{"formula": "TiPdSb", "sg": "Pnma", "xc": "DFT-r2SCAN", "site moments (Ti) [μB]": 0.88, "site moments (Sb) [μB]": -0.05}
{"formula": "Rb3CeY2O6", "sg": "C2/m", "xc": "r2SCAN+U", "site moments (Ce) [μB]": 0.93}
{"formula": "Cs2NaAmI6", "sg": "Fm-3m", "xc": "r2SCAN+rVV10", "site moments (Am) [μB]": 6.00, "site moments (I) [μB]": -0.03}
{"formula": "Ba2InNpS6", "sg": "P2_1/c", "xc": "r2SCAN+rVV10", "site moments (Np) [μB]": 2.32}
{"formula": "Ni5PdPt4", "sg": "P4/mmm", "xc": "DFT-r2SCAN", "site moments (Pd) [μB]": 0.35}
{"formula": "VPd5Au2", "sg": "Pbam", "xc": "DFT-r2SCAN", "site moments (V) [μB]": 1.89}
{"formula": "Hf3VFe4", "sg": "P4/mmm", "xc": "DFT-r2SCAN", "site moments (V) [μB]": -1.69}
{"formula": "La2Sc2CSb2", "sg": "I4/mmm", "xc": "DFT-r2SCAN", "site moments (La) [μB]": 0.09, "site moments (Sc) [μB]": 0.12}